Computed values

FeCo₂Ni₂(112̄0) (R3m, #160) (3.7 Å thick layer) was studied in LDA, where its density of states within about 0.2 eV of the Fermi level equals 1.579 states/eV per atom and its largest spin moment on one atom equals 2.994 μB.
RbGa₂F₇ (Cmmm, #65) was studied in PBEsol, where its volume equals 13 Å³/atom.